compound & symmetry & theory & real part of the dielectric function at 633 nm & imaginary relative permittivity (2nk) at 633 nm \\
\hline
BaRhIrSb2 & I-4m2, tetragonal & r2SCAN+rVV10 & 1.5 & 14 \\
Sc5MgAu4 & P4/mmm, tetragonal & r2SCAN & -3.6 & 8.7 \\
TiGaSb & P4/nmm, tetragonal & r2SCAN & 7.2 & 16 \\
Ta3NbIn2C2 & P3m1, trigonal & r2SCAN & 8.5 & 15 \\
La3CuN & P4/mbm & r2SCAN+rVV10 & -4.9 & 12 \\
TiNb3Ga4 & Pmn21, orthorhombic & r2SCAN & 2.4 & 25 \\
Zr4Sn2CN & P-3m1, trigonal & r2SCAN & 3.6 & 15 \\
Zr5Sb & Cmmm, orthorhombic & r2SCAN & 0.82 & 18 \\
Sc4PdAl12 & Im-3m & r2SCAN & -2.5 & 29 \\
La2CoAgC & P4/mmm & r2SCAN & 0.08 & 17 \\
Ti4TaMn5 & P4/mmm, tetragonal & r2SCAN & 8.3 & 20 \\
YMg14Si & Amm2, orthorhombic & r2SCAN & -24 & 18 \\
CaScB12 & P4/mmm, tetragonal & r2SCAN & 9.5 & 5.3 \\
IrZn2Ga & P63/mmc, hexagonal & r2SCAN & 1.6 & 12 \\
SrIr2Sb2 & P21/m, monoclinic & r2SCAN & -4.4 & 14 \\
La2PtAl3 & P63/mmc, hexagonal & r2SCAN & 1.7 & 25 \\